Task: estimate the PBEsol on HSE06 geometries result for an O vacancy with added H (charge +1; 0.9 Å into the amorphous SiO2 from the interface at the Ga face (0001) of GaN; nearest its centre are H at 0.0 Å, Si at 1.6 Å and Ga at 1.9 Å) in a stack of GaN with SiO₂ films on its polar faces (remark: atoms' shifts narrowly missed their lab check; one small model of the interface).
Answer: initial-state Si 2p binding-energy shift caused by the defect (one atom 1.6 Å from the defect's centre) 0.90 eV, initial-state Ga 2p binding-energy shift caused by the defect (one atom 1.9 Å from the defect's centre) 0.82 eV, initial-state O 1s binding-energy shift caused by the defect (one atom 2.4 Å from the defect's centre) 0.69 eV, initial-state O 1s binding-energy shift caused by the defect (one atom 2.5 Å from the defect's centre) 0.91 eV, initial-state O 1s binding-energy shift caused by the defect (one atom 2.6 Å from the defect's centre) 0.96 eV and initial-state N 1s binding-energy shift caused by the defect (one atom 2.7 Å from the defect's centre) 1.16 eV

Q: What does PBEsol on HSE06 geometries give for an O vacancy (charge 0; 5.4 Å into the amorphous SiO2 from the interface; nearest its centre are Si at 1.4 Å, Si at 1.4 Å and O at 2.1 Å) in a stack of SiO2 on 4H-SiC(1-100) (remark: atoms' shifts narrowly missed their lab check; one small model of the interface)?
A: The initial-state Si 2p binding-energy shift caused by the defect (one atom 1.4 Å from the defect's centre, the lower in value of 2 sorts there) is -0.19 eV, the initial-state Si 2p binding-energy shift caused by the defect (one atom 1.4 Å from the defect's centre, the higher in value of 2 sorts there) is -0.07 eV, the initial-state O 1s binding-energy shift caused by the defect (one atom 2.1 Å from the defect's centre) is 0.13 eV, the initial-state O 1s binding-energy shift caused by the defect (one atom 2.4 Å from the defect's centre) is 0.05 eV, the initial-state O 1s binding-energy shift caused by the defect (mean over 2 atoms 2.5 Å from the defect's centre) is -0.02 eV and the initial-state O 1s binding-energy shift caused by the defect (one atom 2.6 Å from the defect's centre) is -0.08 eV.

Q: What does PBEsol on HSE06 geometries give for a Si vacancy with added H (charge 0; spin moment 1 μB; 2.7 Å into the Si0.75Ge0.25 from the Si0.75Ge0.25/SiO2 interface at the channel's upper face; nearest its centre are H at 0.6 Å, Si at 2.0 Å and Si at 2.2 Å) in a stack of HfO₂/SiO₂ gate stack on Si₀.₇₅Ge₀.₂₅(001) biaxially strained to Si (remark: atoms' shifts narrowly missed their lab check; one small model of the interface; the alloy is an ordered stand-in)?
A: The initial-state Si 2p binding-energy shift caused by the defect (one atom 3.6 Å from the defect's centre, the higher in value of 2 sorts there) is 0.36 eV, the initial-state Si 2p binding-energy shift caused by the defect (one atom 3.7 Å from the defect's centre) is -0.10 eV, the initial-state Ge 2p binding-energy shift caused by the defect (one atom 3.7 Å from the defect's centre) is 0.08 eV, the initial-state Si 2p binding-energy shift caused by the defect (one atom 3.8 Å from the defect's centre) is 0.07 eV, the initial-state Si 2p binding-energy shift caused by the defect (one atom 3.9 Å from the defect's centre) is 0.03 eV and the initial-state Si 2p binding-energy shift caused by the defect (mean over 2 atoms 4.1 Å from the defect's centre) is -0.11 eV.

Task: estimate the PBEsol on HSE06 geometries result for an O vacancy (charge 0; 0.1 Å into the amorphous SiO2 from the Si/SiO2 interface at the channel's upper face; nearest its centre are Si at 1.3 Å, Si at 1.3 Å and O at 2.2 Å) in a stack of HfO₂/SiO₂ bilayer on (001) silicon (remark: atoms' shifts narrowly missed their lab check; one small model of the interface).
Answer: initial-state Si 2p binding-energy shift caused by the defect (mean over 2 atoms 3.7 Å from the defect's centre) -0.05 eV, initial-state O 1s binding-energy shift caused by the defect (mean over 2 atoms 3.8 Å from the defect's centre) -0.01 eV, initial-state O 1s binding-energy shift caused by the defect (mean over 2 atoms 3.9 Å from the defect's centre) -0.03 eV and initial-state Si 2p binding-energy shift caused by the defect (one atom 4.2 Å from the defect's centre) 0.01 eV

Task: estimate the PBEsol on r²SCAN geometries result for La on Si's site (3.9 Å into the amorphous SiO2 from the electrode's outer plane; nearest its centre are La at 0.0 Å, O at 2.2 Å and O at 2.2 Å) in a stack of metal-insulator-metal stack (amorphous SiO₂, Mo(110) electrodes, O excess of 1.8 atoms/nm²) (remark: atoms' shifts narrowly missed their lab check; one small model of the interface; the stack has a lower, rebuilt form; includes a wider rearrangement of the stack; atoms move off their sites).
Answer: initial-state Si 2p binding-energy shift caused by the defect (one atom 3.9 Å from the defect's centre) 0.24 eV, initial-state Si 2p binding-energy shift caused by the defect (one atom 4.0 Å from the defect's centre) -0.16 eV and initial-state O 1s binding-energy shift caused by the defect (one atom 4.0 Å from the defect's centre) -0.02 eV

Q: What does PBEsol on HSE06 geometries give for a regular Si-Si bond with added F (charge -1; 1.0 Å into the Si from the interface; nearest its centre are F at 0.4 Å, Si at 2.1 Å and O at 2.5 Å) in a stack of Si4O5N2 on Si(001) (remark: atoms' shifts narrowly missed their lab check; one small model of the interface; atoms move off their sites; a bond of the stack has broken)?
A: The initial-state Si 2p binding-energy shift caused by the defect (one atom 4.2 Å from the defect's centre) is -0.65 eV, the initial-state O 1s binding-energy shift caused by the defect (one atom 4.3 Å from the defect's centre) is -0.26 eV, the initial-state Si 2p binding-energy shift caused by the defect (one atom 5.0 Å from the defect's centre, the 3rd highest in value of 3 sorts there) is -0.48 eV, the initial-state Si 2p binding-energy shift caused by the defect (one atom 5.0 Å from the defect's centre, the 2nd highest in value of 3 sorts there) is -0.42 eV, the initial-state Si 2p binding-energy shift caused by the defect (one atom 5.0 Å from the defect's centre, the highest in value of 3 sorts there) is 0.00 eV and the initial-state N 1s binding-energy shift caused by the defect (one atom 5.3 Å from the defect's centre) is -0.28 eV.

Q: What does PBEsol on HSE06 geometries give for a Si vacancy (charge -1; spin moment 1 μB; 4.6 Å into the Si from the interface; nearest its centre are Si at 0.8 Å, Si at 2.1 Å and Si at 2.2 Å) in a stack of HfO₂ film on the Si(001) substrate (remark: atoms' shifts narrowly missed their lab check; one small model of the interface; atoms move off their sites)?
A: The initial-state Si 2p binding-energy shift caused by the defect (mean over 2 atoms 4.0 Å from the defect's centre, the lower in value of 2 sorts there) is -0.34 eV, the initial-state Si 2p binding-energy shift caused by the defect (one atom 4.0 Å from the defect's centre, the higher in value of 2 sorts there) is -0.18 eV and the initial-state Si 2p binding-energy shift caused by the defect (one atom 4.2 Å from the defect's centre) is -0.22 eV.

Task: estimate the PBEsol on HSE06 geometries result for interstitial H (charge +1; 1.2 Å into the amorphous SiO2 from the interface; nearest its centre are H at 0.0 Å, O at 1.0 Å and Si at 2.3 Å) in a stack of SiO₂/Si₀.₇₅Ge₀.₂₅(110) stack with the Si₀.₇₅Ge₀.₂₅ coherently strained to silicon (remark: atoms' shifts narrowly missed their lab check; one small model of the interface).
Answer: initial-state Si 2p binding-energy shift caused by the defect (one atom 3.1 Å from the defect's centre) 0.48 eV, initial-state O 1s binding-energy shift caused by the defect (mean over 2 atoms 3.2 Å from the defect's centre) 0.39 eV, initial-state O 1s binding-energy shift caused by the defect (one atom 3.3 Å from the defect's centre) 0.86 eV, initial-state Si 2p binding-energy shift caused by the defect (one atom 3.3 Å from the defect's centre) 0.66 eV, initial-state Si 2p binding-energy shift caused by the defect (mean over 2 atoms 3.4 Å from the defect's centre) 0.41 eV and initial-state O 1s binding-energy shift caused by the defect (one atom 3.4 Å from the defect's centre) 0.88 eV